We ran DFT-HSE06 on ordered Cs0.75Rb0.25Se3 (P1) and found that its mixing enthalpy with respect to P-1 CsSe3 and P-1 RbSe3 is 0.872 meV atom⁻¹.